We ran HISS on Zn5S4Te [No. 82] and found that its computed electronic band gap is 3.35 eV.
When a (11-20)-oriented surface of KLiTlSb [No. 160] (4.7 Å film) is calculated with HSE12, the computed electronic band gap is 1.48 eV.
When a (11-20)-oriented surface of TaNb2C2 [No. 166] (9.4 Å film) is calculated with r2SCAN+SOC, the computed electronic band gap is 0.00 eV.
We ran HSE06@PBE on Ag3AsO3 [No. 161] and found that its computed electronic band gap is 2.79 eV.